Calculated properties

gaseous Mn(CO)2(PF3), name: dicarbonyl(trifluorophosphine)manganese by ωB97M-V//ωB97X-D3(BJ) (remark: not checked against measurements) => IE_ad 6.31 eV
gaseous V(OH)(OEt)2, name: diethoxo(hydroxo)vanadium by ωB97M-V//ωB97X-D3(BJ) (remark: not checked against measurements) => IE_ad 6.91 eV
gaseous TaCl5(AsH3), name: (arsine)pentachlorotantalum by CCSD(T)//ωB97X-D3(BJ) (remark: not checked against measurements; DFT may falsely share the charge between the ion's pieces) => ionization energy (adiabatic, cation in loosely held pieces) 9.33 eV
gaseous SeMe(NEt2), name: (diethylamido)(methyl)selenium by r2SCAN-D4//ωB97X-D3(BJ) (remark: not checked against measurements; the ion is at best metastable) => IE_ad 6.91 eV
gaseous Co(CO)3(NO), name: tricarbonyl(nitrosyl)cobalt by ωB97M-V//ωB97X-D3(BJ) (remark: not checked against measurements; unsure, as CCSD(T) disagrees; spin-contaminated) => IE_ad 7.56 eV
gaseous SbCl2(NHMe2), name: dichloro(dimethylamine)antimony by ωB97M-V//ωB97X-D3(BJ) (remark: not checked against measurements) => IE_ad 6.07 eV